| compound | symmetry | method | remark | result |
|---|---|---|---|---|
| Hf5Au4 | I4/mmm | r2SCAN | - | bulk modulus B 149 GPa |
| Dy14In2O25 | P1 | derived from HSE06, and from the study of self-trapping (r²SCAN, with the carrier's self-interaction removed), with any spin-orbit correction | 4f levels left out | theoretical band gap (including any spin-orbit correction) minus the self-trapped hole level depth 2.26 eV |
| Pt4CsGe4 | I4/m | RPBE | −0.11 eV on another face | E_ads(H) from RPBE -0.49 eV |
| ZrCaN2 | R-3m | r2SCAN | - | net spin moment 0.00 Bohr magnetons per atom |